DFT results

We ran SCAN+rVV10 on Lu2O2Te in P-3m1 (+1% biaxial strain in the (10-10) plane) and found that its theoretical electronic band gap is 0.34 eV.

When ZnLa2Ca in P4/mmm (-0.8% biaxial strain in the (100) plane) is calculated with DFT (PBEsol), the N(E) within ~0.2 eV of EF is 1.109 states/eV per atom, the average Fermi velocity is 2.448 10⁵ m/s, the strain energy per atom is 0.381 meV per atom and the mean in-plane stress σ∥ (positive = tensile) is -0.299 GPa.